Simulation summary

NbMo [Cmmm], V$_{\mathrm{Nb}}$[0], Mo-rich case, periodic cell with 32 atoms | rev-vdW-DF2 (remark: doubtful: it includes the strain energy of another functional's geometry) | energy of formation 3.5 eV